CsTlTcFCl₅ (space group P4mm, tetragonal) / HSE06 (remark: doubtful: it includes the strain energy of another functional's geometry) / ΔE_f -1.30 eV/atom